DFT results

Task: estimate the RPBE ΔSCF on r²SCAN+rVV10 geometries result for a C atom (bonded to 3 C and Pt) of gaseous trimethyl(methylcyclopentadienyl)platinum (Pt(MeCp)Me3) (isolated-molecule calculation) (remark: its lab check passed, but lacked some of these elements).
Answer: C 1s XPS binding energy on the vacuum scale with single-line experimental calibration 290.45 eV and E_B(C 1s) − E_B(C 1s of C bonded to 4 H in gas-phase CH₄) -0.39 eV

Q: What does LDA on r²SCAN+rVV10 geometries give for a short-circuited Pt(001)/PbTiO₃(001)/Pt(001) capacitor with a tetragonal P4mm film (17 cation planes thick, ending in PbO, fcc Pt strained to fit the film, abrupt single-domain model, with Sr in place of all the outermost cations at its top interface, polarized away from the top interface) (remark: not checked against measurements)?
A: The electric field in the film perpendicular to the interfaces (positive in the polarisation direction) is -1.9 MV/cm.

Task: estimate the rev-vdW-DF2 result for gaseous Zn(C8H11N2)(Et) (C8H11N2 has SMILES CC(C)N=Cc1ccc[n-]1) (from the crystal with space group P21/c, 4 formula units per primitive cell).
Answer: magnitude of the molecular dipole 2.38 D, mean Zn–N bond distance 2.030 Å and mean Zn–C bond distance 1.954 Å

Task: estimate the RPBE//rev-vdW-DF2 result for the reaction Ni(dmap)* → Ni* + dmap* on Ni-terminated δ-Ni2Si(100) (axes b < a < c) (dmap: 1-dimethylamino-2-propoxide) (remark: this method puts whole depositions too far uphill).
Answer: reaction energy E_rxn, non-interacting separate adsorbates 0.06 eV

Q: What does RPBE//r²SCAN+rVV10 give for the removal of one surface atom as ZnF2(g) on amorphous InGaZnO₄ with 1.7 HF nm⁻² adsorbed on the clean surface (1.16 nm² supercell) (remark: not checked against measurements; a rebuilt layer, which a real surface needn't reach; an upper bound; one patch of a glass that a learned potential made)?
A: The lowest-energy removal cost among the sites examined, any ligands taken off the surface is 3.08 eV.

Task: estimate the a collision-limit estimate on PBE0-D3(BJ) result for the gas-phase reaction SiH(NMe2)3 → SiH(NMe2)2 + NMe2 (remark: not checked against measurements).
Answer: upper limit of log10 k∞ (k∞ in s⁻¹) at 200 °C -21.3, upper limit of log10 k∞ (k∞ in s⁻¹) at 300 °C -14.0 and upper limit of log10 k∞ (k∞ in s⁻¹) at 400 °C -8.9

Task: estimate the r²SCAN+rVV10 result for HfO₂ in the tetragonal P42/nmc structure with Y replacing 6.25% of the cations and F replacing 3.12% of the anions (fully relaxed, single Hf₃₀Y₂O₆₂F₂ SQS) (remark: the tetragonal cell is distorted, and is tetragonal only on average; the cell is held, and may deform if free; the atoms moved further after the cell was relaxed, which leaves some stress).
Answer: mean Born effective charge on Y atoms 3.97 e, mean Born effective charge on Hf atoms 5.21 e, mean Born effective charge on O atoms -2.60 e and mean Born effective charge on F atoms -1.56 e

Q: What does DFT (PBEsol) give for 2 ML of pseudomorphic Ru on Rh(111) (remark: the added element's arrangement is assumed)?
A: The ε_d − E_F of surface-layer Ru is -1.55 eV.

Q: What does PBEsol ΔSCF on r²SCAN+rVV10 geometries give for a C atom (bonded to H, O and 2 C) of intact adsorbed iPrOH on bare Si(100) p(2×2) surface with tilted dimers (adsorbed at a surface density of 0.85 × 10¹⁴ per cm²) (remark: not checked against measurements; less sure, as electrons probably drifted into a level that the hole pulls down)?
A: The core-level C 1s binding-energy shift (relative to C bonded to H, O and 2 C in gaseous iPrOH) is -0.02 eV.

Task: estimate the HSE06 on r²SCAN geometries result for P63mc GaN containing 2.7×10²¹ cm⁻³ of Cd_Ga substitutional defects (6.25% of Ga sites) (without spin-orbit coupling, periodic arrangement of neutral dopant atoms, undoped bulk r2SCAN cell dimensions) (remark: not checked against measurements; its carriers are neither clearly free nor bound; the valence band edge is ill-defined).
Answer: calculated centre of gravity of the minority-spin impurity band in the band gap above the top of the valence band 0.79 eV, calculated lowest energy of the in-gap impurity band in the minority-spin channel with respect to the valence band edge 0.36 eV, calculated top of the minority-spin in-gap impurity band relative to the VBM 1.11 eV, minority-spin (↓) in-gap IB filling 11 %, degree of localisation on Cd of the minority-spin impurity band in the gap 17 % and contribution of the atoms neighboring Cd to the minority-spin in-gap impurity band 66 %

Task: estimate the RPBE result for PtAl2 (Fm-3m) (fluorite-type structure, in tension along [110], other stresses relaxed) (remark: past the first instability in r2SCAN).
Answer: Cauchy stress at 20% tensile strain 20.9 GPa, Cauchy stress at 21.2% tensile strain 21.0 GPa, Cauchy stress at 21.9% tensile strain 20.9 GPa and Cauchy stress at 22.5% tensile strain 14.2 GPa

Q: What does r²SCAN+rVV10 give for the reaction SiMe3(NMe2) → SiMe3* + NMe2* (SiMe3(NMe2) = (dimethylamino)trimethylsilane) on bare Pt(111) (1.07 nm² cell) (remark: its electronic state is in doubt)?
A: The Si–N separation at the saddle point for the bond that breaks is 2.23 Å and the minimum possible magnitude of the transition state's imaginary frequency is 87 cm^-1.

Q: What does PBE0-D3(BJ)/SMD//B3LYP-D4 give for the aqueous reaction H2O2 + Ga(OH)2(AsH2)(H2O) → H2O + Ga(OH)2(OAsH2)(H2O) (undissociated molecules at 1 mol/L in pure water, no explicit solvent) (remark: checked against only a few measurements)?
A: The ΔG_rxn at 25 °C is -292.1 kJ mol⁻¹.

Task: estimate the r2SCAN meta-GGA result for a Be substitutional on In in c-In₂O₃ (q = -1, 6-fold coordinated In site, host In–O bond lengths 2.13–2.23 Å) (remark: such values missed their lab check).
Answer: O 1s binding energy shift relative to defect-free bulk in the initial-state approximation (single atom 4.7 Å from the defect centre) -0.47 eV

Task: estimate the LAK on r²SCAN geometries result for a Zn atom (bonded to 4 O at 1.96 to 2.05 Å) in amorphous 1:3:6 indium-gallium-zinc oxide (melt-quench model no. 1, without defects) (remark: such values missed their lab check; a learned potential made the glass).
Answer: electric quadrupole interaction constant C_Q(⁶⁷Zn) -18.7 MHz

Q: What does PBE0-D3(BJ)//ωB97X-D3(BJ) give for gaseous ZnMe(nBu) (name: butyl(methyl)zinc) (remark: not checked against measurements)?
A: The ionization energy (adiabatic) is 8.12 eV.